non-crystalline InGaZnO$_4$, Ga atom (bonded to 4 O; 2.80 Å from the defect) at interstitial H (charge +1; as a hydroxyl; nearest metals Zn at 2.3 Å, In at 2.5 Å, In at 2.6 Å, Ga at 2.8 Å and Zn at 3.0 Å) by HSE06 on r2SCAN geometries (remark: such values missed their lab check; a learned potential made the glass) → quadrupole coupling C_Q of ⁷¹Ga 12.0 MHz
the reaction Ru(Me-amd)2* + H* → Ru(Me-amd)* + HMe-amd* on Ru(10-11), HMe-amd: N,N'-dimethylacetamidine, Me-amd: N,N'-dimethylacetamidinate by optB88-vdW//rev-vdW-DF2 (remark: the same calculation in rev-vdW-DF2 missed its lab check; the saddle is only one stage's, and another may be higher; DFT didn't follow the whole path) → activation barrier from the separately adsorbed reactants 2.25 eV
Hf(NMe2)4 adsorbed on hydroxylated monoclinic HfO2(-111), with 2.3 terminal OH, 2.3 bridging OH and 2.3 H2O per nm², coverage 0.76 per nm², intact by r2SCAN+rVV10 (remark: at best metastable, as a reacted form is lower in r2SCAN+rVV10; a bond of the surface opens) → net Bader charge on the adsorbate 0.06 e, vacuum level shift on adsorption -0.27 eV
OH-terminated α-cristobalite SiO$_2$(101), 4.9 single SiOH/nm², reaction O-Ta(NMe2)4* + H2O → O-Ta(NMe2)3(OH)* + HNMe2 (co-reactant's ligand exchange; following O-H* + Ta(NMe2)5 → O-Ta(NMe2)4* + HNMe2; the grafted Ta is bonded to one O of the surface), 1.63 nm² cell by HSE06-D3(BJ)//r2SCAN+rVV10 (remark: not checked against measurements) → adsorption energy before reaction (negative if bound) -0.68 eV, reaction energy (from the separated reactants to the separated products) -0.39 eV, reaction energy (from the separated reactants to the separated products, at the best site found) -0.66 eV, reaction energy (from the separated reactants to the adsorbed products, before desorption) -1.32 eV, desorption energy of the gaseous product 0.93 eV
clean Mo(110) surface, reaction MoO2Cl2 → MoO2Cl* + Cl* at a full inhibitor layer of hexanethiol (bound by HexSH → C6H13* + S* + ½ H2; 2.6 per nm²), less one molecule per cell,, 1.54 nm² cell, gas at 10 Pa by transition-state theory on r2SCAN+rVV10 (remark: not checked against measurements; an upper limit; with estimated vibrations) → log10 of the reaction probability per collision (400 °C) 0.0
monoclinic zirconium oxide, Cl-Ge pair (Cl$_{\mathrm{O}}$–Ge$_{\mathrm{Zr}}$), charge +1, on the O site with 3 Zr at 2.05 to 2.16 Å, atom: Cl with 1 Ge at 2.32 Å, 2 Zr at 2.50 to 2.53 Å and 8 O at 2.70 to 2.99 Å, part of the defect by r2SCAN ΔSCF (remark: such values missed their lab check, which had only other elements) → core-level Cl 2p binding-energy shift (relative to Cl on O's site at charge +1) -0.08 eV, initial-state part of the Cl 2p shift (relative to Cl on O's site at charge +1) -0.02 eV, final-state (screening) part of the Cl 2p shift (relative to Cl on O's site at charge +1) -0.06 eV
bare, unpassivated (0001) surface of the α polymorph of Al$_2$O$_3$, C atom (in C3H9Si; bonded to 3 H and Si; one of 3 alike) of the adsorbed product of the step SiMe3(NMe2) → SiMe3* + NMe2*, coverage 0.73 per nm² by r2SCAN ΔSCF on r2SCAN+rVV10 geometries (remark: not checked against measurements; the product may have lower forms) → core-level C 1s binding-energy shift (relative to C bonded to 3 H and Si in gaseous SiMe3(NMe2)) -1.53 eV, initial-state part of the C 1s shift (relative to C bonded to 3 H and Si in gaseous SiMe3(NMe2)) -0.53 eV, final-state (screening) part of the C 1s shift (relative to C bonded to 3 H and Si in gaseous SiMe3(NMe2)) -1.00 eV
Si(100)-(2×1), with one Cl on each dimer atom, surface Si atom (bonded to 4 Si, and to Ru of the adsorbate; 4.2 Å below the adsorbate-free surface's top heavy atom) beside reacted RuO4 (split into Ru (on Si) and 4 × O (on Si)), coverage 0.85 per nm² by r2SCAN+rVV10 (remark: other products may be lower) → shortest bond length Si-Si 2.31 Å, longest bond length Si-Si 2.48 Å, bond length Si-Ru (to the adsorbate) 2.42 Å
Si$_{0.75}$Ge$_{0.25}$(110)/SiO$_2$ heterostructure with the Si$_{0.75}$Ge$_{0.25}$ epitaxially strained to Si, O atom (bonded to 2 Si at 1.64 Å with an angle of 149°; 2.5 Å from the defect's centre; 2.9 Å into the amorphous SiO2 from the interface) at an O vacancy (charge 0; 0.9 Å into the amorphous SiO2 from the interface) in a stack by HSE06 ΔSCF (remark: atoms' shifts narrowly missed their lab check; one small model of the interface) → core-level O 1s binding-energy shift (relative to the mean line inside the amorphous SiO2 without the defect) -0.42 eV
unpassivated, adsorbate-free Si(001) surface, 2×1, neutral C atom on Si's site, 2.36 nm² cell by HSE06-D3(BJ)//r2SCAN+rVV10 (remark: r2SCAN+rVV10 missed its lab check) → segregation energy from the ninth atomic layer to the top atomic layer (negative if favourable) -0.78 eV, segregation energy from the ninth atomic layer to the second atomic layer (negative if favourable) -0.12 eV, segregation energy from the ninth atomic layer to the third atomic layer (between the dimer rows) (negative if favourable) 0.44 eV, segregation energy from the ninth atomic layer to the third atomic layer (under a dimer row) (negative if favourable) -0.61 eV, segregation energy from the ninth atomic layer to the fourth atomic layer (between the dimer rows) (negative if favourable) 0.33 eV, segregation energy from the ninth atomic layer to the fourth atomic layer (under a dimer row) (negative if favourable) -0.68 eV